transition-state theory on rev-vdW-DF2//r²SCAN+rVV10 predicts that the reaction Ru(C6H6)(chd) → Ru(chd)* + C6H6* (Ru(C6H6)(chd) = (benzene)(1,3-cyclohexadiene)ruthenium) on clean (111) surface of copper (lateral cell area 0.88 nm², under 10 Pa of gas) (remark: this method missed its lab check on sticking probabilities; a by-product's leaving isn't counted; a structure isn't fully relaxed; crowded by its periodic images; from a constrained structure, not a true saddle; with estimated vibrations) has a base-10 logarithm of the per-site net rate in s⁻¹ at 150 °C, assuming no competing reactions of -13.3, a base-10 logarithm of the per-site net rate in s⁻¹ at 250 °C, assuming no competing reactions of -10.9, a base-10 logarithm of the per-site net rate in s⁻¹ at 350 °C, assuming no competing reactions of -9.3 and a base-10 logarithm of the per-site net rate in s⁻¹ at 450 °C, assuming no competing reactions of -9.2. transition-state theory on r²SCAN+rVV10 gives the reaction Ru(EtCp)(NC4H4) → C11H12NRu* + H* (by C-H scission, on the surface's metal atoms; Ru(EtCp)(NC4H4) = (ethylcyclopentadienyl)(pyrrolyl)ruthenium) at a full inhibitor layer of acetic acid (bound by AcOH → C2H3O2* + ½ H2; 5.6 per nm²), less one molecule per cell, on bare TiN(100) (1.78 nm² cell, gas at 10 Pa) (remark: not checked against measurements; from a constrained structure, not a true saddle; with estimated vibrations) a log10 γ (γ = reaction probability per collision) at 250 °C of -7.9. r²SCAN+rVV10 gives the reaction [C6H6O3P]* + Ru(tmm)(CO)3 → [C6H6O3P]Ru(tmm)(CO)2* + CO (Ru(tmm)(CO)3 = tricarbonyl(trimethylenemethane)ruthenium) at a full inhibitor layer of phenylphosphonic acid (bound by PhPO3H2 + OH* → PC6H6O3* + H2O; 3.4 per nm²), less one molecule per cell, on amorphous SiO2 with 4.1 OH per nm² (1.45 nm² cell) (remark: an unconfirmed saddle; one patch of a glass that a learned potential made; the slab has a lower form) a reacting Ru···O separation at the transition state of 2.58 Å and a reacting Ru···C separation at the transition state of 2.59 Å. transition-state theory on optB88-vdW//r²SCAN+rVV10 predicts that MoO2Cl2 adsorbed on a full inhibitor layer of butanethiol (bound by BuSH → C4H9S* + ½ H2; 5.7 per nm²) on Ru(0001)-(2×2)-O (0.25 ML, hcp sites) (supercell area of 1.76 nm²) (remark: not checked against measurements; with estimated vibrations) has an activation energy of non-dissociative desorption at 400 °C (Arrhenius) of 0.51 eV, a log10 k<sub>des</sub> (k<sub>des</sub> in s⁻¹) for desorption of the intact molecule at 250 °C of 11.4 and a log10 k<sub>des</sub> (k<sub>des</sub> in s⁻¹) for desorption of the intact molecule at 400 °C of 12.6. transition-state theory on r²SCAN+rVV10 gives the reaction [C5H4N]* + Mo(cht)(CO)3 → [C5H4N]Mo(cht)(CO)2* + CO (Mo(cht)(CO)3 = tricarbonyl(cycloheptatriene)molybdenum) at a full inhibitor layer of pyridine (bound by pyridine → C5H4N* + ½ H2; 4.7 per nm²), less one molecule per cell, on clean (110) surface of tungsten (lateral cell area 1.48 nm², under 10 Pa of gas) (remark: not checked against measurements; from a constrained structure, not a true saddle; the true top may be higher; with estimated vibrations) a log₁₀ of the Arrhenius prefactor for the surface reaction starting from the adsorbed state, in s⁻¹, at 250 °C of 9.4. r²SCAN+rVV10 predicts that the reaction Ru(EtCp)* + H2 → RuH(EtCp)* + H* (with that H on an atom that held the fragment) on amorphous HfO<sub>2</sub> with 6.7 OH per nm² after the reaction O-H* + Ru(EtCp)(dmpd) → O-Ru(EtCp)* + Hdmpd (supercell area of 1.19 nm²) (remark: not checked against measurements; one patch of a glass that a learned potential made; the reference surface relaxed to a lower form) has a ΔE<sub>r</sub> for forming the adsorbed products from the non-interacting reactants, with the surface annealed of 0.37 eV. transition-state theory on r²SCAN+rVV10 predicts that the reaction Ru(tmm)(CO)3 → Ru(tmm)(CO)2* + CO (Ru(tmm)(CO)3 = tricarbonyl(trimethylenemethane)ruthenium) at a full inhibitor layer of aniline (bound by aniline + OH* → C6H6N* + H2O; 3.6 per nm²) on wurtzite-structure (B4) CoO(0001) with 5.7 bridging OH per nm², standing in for the native oxide of cobalt (lateral cell area 1.40 nm², under 10 Pa of gas) (remark: not checked against measurements; from a constrained structure, not a true saddle; with estimated vibrations) has a base-10 logarithm of the per-site net rate in s⁻¹ at 150 °C, assuming no competing reactions of -22.7, a base-10 logarithm of the per-site net rate in s⁻¹ at 250 °C, assuming no competing reactions of -18.5 and a base-10 logarithm of the per-site net rate in s⁻¹ at 350 °C, assuming no competing reactions of -15.6.